{"compound": "OH adsorbed on Mo(110) precovered with 2.9 (CH3)3CN per nm²", "system": "1.75 nm² cell", "method": "optB88-vdW//rev-vdW-DF2", "remark": "the same calculation in rev-vdW-DF2 missed its lab check on clean surfaces; the clean surface's cell may differ in width", "change in adsorption energy relative to the clean surface (positive = weaker binding) [eV]": 0.07}
{"compound": "reaction Si2H6* + F* → SiH3SiH2* + HF* on Si-terminated PtSi(011) (axes b < a < c) precovered with 5.1 F per nm²", "system": "1.58 nm² of surface per periodic cell", "method": "rev-vdW-DF2", "remark": "this method missed its lab check on clean surfaces' barriers; the surface itself rearranges; only an estimate, as no saddle converged", "reverse activation barrier from the separately adsorbed products [eV]": 1.16}
{"compound": "aqueous cleavage of the Si-Si bond of SiH-Si at a corner of a ten-atom cage cut from silicon and capped with H, as on a (111) face (a cluster model of silicon) by water (helped by H3PO4)", "system": "3 added explicit waters, c(etchant) = 1 mol/L, associative path instead of the lowest path located", "method": "PBE0-D3(BJ)/SMD//B3LYP-D4", "remark": "this method missed its lab check", "Gibbs free energy of activation ΔG‡ at 25 °C for the greatest climb from the reactants or any previously reached minimum [kJ mol⁻¹]": 160.7}
{"compound": "Ir(111), with a quarter layer of O in fcc hollows (2×2)", "system": "band of the C-H stretch of CH2 bonded to two C (the 3rd highest in wavenumber of 3 such; one mode per cell) at the reacting site after the step Ru(EtCp)2 → C14H17Ru* + H* (Ru(EtCp)2 dissociates at a C-H bond of an ethyl's CH3), 1.0 nm² cell", "method": "rev-vdW-DF2", "remark": "not checked against measurements; the product may have lower forms", "IR band intensity per simulation cell (electric field along the surface normal) [km/mol]": 6.1}
{"compound": "cleavage of H2O* into OH* and H* on the (10-15) face of ruthenium predosed with 2.4 Me-amd per square nanometre", "system": "1.69 nm² cell, Me-amd: N,N'-dimethylacetamidinate", "method": "rev-vdW-DF2", "remark": "this method missed its lab check on clean surfaces' barriers", "forward barrier Ea,fwd, referenced to the adsorbed reactant [eV]": 0.64, "reverse activation barrier from the separately adsorbed products [eV]": 1.33}
{"compound": "Langmuir–Hinshelwood step Si3H8* + Cl* → SiH3SiH2SiH2* + HCl* on Cl-precovered (8.9 Cl per nm²), Si-terminated Mo3Si(110)", "system": "1.35 nm² of surface per periodic cell", "method": "optB88-vdW//rev-vdW-DF2", "remark": "the same calculation in rev-vdW-DF2 missed its lab check on clean surfaces' barriers; the barrier may be too high, as the path starts above the reactants' lowest state; the layer rearranges into a higher form than its reference, and a lower one may exist; it binds differently on the clean surface", "ETS(covered) − ETS(clean), both relative to the gas phase [eV]": 5.32}
{"compound": "amorphous multicomponent oxide with In, Ga and Zn cations in a mole ratio of 5:1:3", "system": "O atom (bonded to 3 In; 3.99 Å from the defect) at interstitial H (charge -1; as H on metal; nearest metals Zn at 1.7 Å, In at 1.9 Å, Zn at 2.6 Å, In at 3.2 Å and In at 3.3 Å)", "method": "LAK on r2SCAN geometries", "remark": "such values missed their lab check; a learned potential made the glass; usually not the lowest form at this charge; includes a lasting rearrangement of the glass", "¹⁷O NMR quadrupolar coupling parameter C_Q [MHz]": 3.73}
{"compound": "a-InZnO (In:Zn = 1:5)", "system": "interstitial H (charge 0; as H on metal; nearest metals Zn at 1.7 Å, Zn at 1.8 Å, Zn at 2.1 Å, Zn at 3.0 Å and Zn at 3.1 Å)", "method": "HSE06", "remark": "not checked against measurements; a learned potential made the glass; the structure isn't a minimum in HSE06", "E(q) − ½[E(q−1) + E(q+1)], positive when this form is never stable, hydride only at -1 [eV]": 2.25}
{"compound": "breaking of the Ge-O bond of GeF3-OSi(OH)3 by water in aqueous solution (a model cluster for germanium silicate)", "system": "associative pathway in pure water, 3 extra explicit H2O", "method": "PBE0-D3(BJ)/SMD//B3LYP-D4", "remark": "this method missed its lab check", "free energy of the pre-reaction complex with respect to the isolated reactants at 25 °C [kJ mol⁻¹]": 0.6, "ΔG of TS1 for Ge-O bond formation at 25 °C with respect to the separate reactants [kJ mol⁻¹]": 6.9, "G(first intermediate, adduct) − G(separated reactants) at 25 °C [kJ mol⁻¹]": -30.2, "free energy of the second transition state (formation of the Ge–O bond) relative to the isolated reactants at 25 °C [kJ mol⁻¹]": -16.3, "Gibbs free energy change from the separated reactants to the second intermediate, an adduct, at 25 °C [kJ mol⁻¹]": -50.9, "free energy of the third transition state (2 hydrogen transfers) relative to the isolated reactants at 25 °C [kJ mol⁻¹]": -22.0}
{"compound": "CH3OH adsorbed on Rh(211) precovered with 1.7 acac per nm²", "system": "1.78 nm² cell, acac: acetylacetonate", "method": "rev-vdW-DF2", "remark": "this method missed its lab check on clean surfaces; the clean surface's cell may differ in width", "change in adsorption energy relative to the clean surface (positive = weaker binding) [eV]": -0.25}
{"compound": "W2C", "space_group": "P-31m", "system": "Cr migration by the vacancy mechanism, on W's site, paired with a vacancy of W, rich limits set by the pure elements or spontaneous vacancies, ignoring other compounds", "method": "optB86b-vdW on r2SCAN geometries", "remark": "the same calculation in r2SCAN missed its lab check; diffusion in real samples may be far faster", "W-rich activation energy for diffusion via equilibrium vacancies [eV]": 3.99, "C-rich activation energy for diffusion via equilibrium vacancies [eV]": 3.91}
{"compound": "polar orthorhombic Hf0.5Zr0.5O2 (space group 29) with cation-site Lu at 6.25% and compensating O vacancies on 1.56% of the O sublattice", "system": "epitaxially strained to the (111) plane of the polar phase at 0% biaxial strain, in its own lowest-energy orientation, single Hf15Zr15Lu2O63 SQS", "method": "r2SCAN+rVV10", "remark": "not checked against measurements", "smallest pseudocubic lattice constant [Å]": 5.052, "intermediate-length cell edge in the pseudocubic setting [Å]": 5.093, "largest of the three pseudocubic cell lengths [Å]": 5.250}